Simulation summary

| compound | system | theory | remark | result |
|---|---|---|---|---|
| Ti(C6H6)2 adsorbate on a C54-type TiSi2(111) slab with Si termination and 1.7 preadsorbed C6H6 per nm² | 1.82 nm² cell | RPBE//rev-vdW-DF2 | the same calculation in rev-vdW-DF2 missed its lab check on clean surfaces | E_ads (negative if bound) 0.35 eV |
| XeF2 adsorbed on Cl-terminated Si(111), with one Cl on each top Si atom | coverage 0.87 per nm², intact | ωB97M-V//r2SCAN+rVV10 | not checked against measurements; at best metastable, as a reacted form is lower in r2SCAN+rVV10 | adsorption energy E_ads (negative = exothermic) -0.23 eV |